First-principles data

At the GGA-PBEsol level, the (100) MnFe7 surface (#139) (7.9 Å slab) shows a vacuum work function of 4.98 eV.